Computed values

At the r2SCAN level, brittle cleavage along a (111) sheet of Ru solutes occupying Rh lattice sites in metallic rhodium (Fm-3m) (ruthenium sheet concentration 4.0/nm², equivalent to 1 in every 4 primitive planar cells, neutral supercell, split at an interlayer distance of 2.19 Å) (remark: may be of another magnetic state; r2SCAN probably overstates the clean faces' magnetism) shows an ideal work of separation (rigid, fully separated) of 4.791 J m-2.